Q: What does GGA-PBE give for Nb?
A: The electronic density of states near the Fermi level (within about 0.4 eV) is 1.395 states/eV per atom.

Task: estimate the vdW-DF2 result for Mo1 Nb1 (P4/nmm, #129) (superlattice with 2/2 periodicity).
Answer: electronic density of states near the Fermi level (within about 0.4 eV) 0.740 states/eV per atom

Task: estimate the DFT-LDA result for Ag1 Mg2 Pd1 Sb2 (P4̄m2, #115) (remark: doubtful).
Answer: electronic density of states near the Fermi level (within about 0.4 eV) 0.309 states/eV per atom

Task: estimate the DFT-LDA result for RhPt (P4/mmm).
Answer: electronic density of states near the Fermi level (within about 0.4 eV) 1.555 states/eV per atom

Q: What does r²SCAN give for body-centered cubic Li (initial structure: I4̄3d)?
A: The electronic density of states near the Fermi level (within about 0.4 eV) is 0.432 states/eV per atom and the E − E_bcc is 0.01 meV/atom.